Simulation summary

amorphous form of InGaZnO4, O atom (bonded to 1 Ga and 2 Zn; 2.71 Å from the defect) at interstitial H (charge -1; as H on metal; nearest metals Zn at 1.7 Å, In at 1.9 Å, Zn at 2.7 Å, In at 2.9 Å and Ga at 3.3 Å) / DFT (r2SCAN) (remark: not checked against measurements; a learned potential made the glass; usually not the lowest form at this charge; includes a lasting rearrangement of the glass; without the cell's charged background, about 0.2 eV higher per unit of positive charge; with the core hole its sign may differ) / initial-state ΔBE(O 1s) vs. the O mean in the defect-free film: 0.15 eV / O 1s BE shift (initial state only, same atom, defective minus pristine): -0.23 eV